Calculated properties

## mixed NH2- and H-terminated Si(100)-(2×1), one of each on every dimer, NH2 all on one side of the dimer row, reaction N-H* + Hf(NEtMe)4 → N-Hf(NEtMe)3* + HNEtMe (first ligand exchange), 1.18 nm² cell
ωB97M-V//r2SCAN+rVV10 results
remark: r2SCAN+rVV10 missed its lab check on barriers; crowded by its periodic images
energy barrier measured from the adsorbed state: 0.49 eV
apparent barrier referenced to separated reactants: -0.58 eV
reverse barrier from the adsorbed products: 0.71 eV

## amorphous SiO2 with 4.1 OH per nm², reaction O-H* + Hf(NO3)4 → O-Hf(NO3)3* + HNO3, 1.45 nm² cell
rev-vdW-DF2//r2SCAN+rVV10 results
remark: r2SCAN+rVV10 missed its lab check on barriers; one patch of a glass that a learned potential made; the slab has a lower form
reaction barrier from the adsorbed state: 1.07 eV
transition-state energy referenced to the reactants at infinite separation: -0.25 eV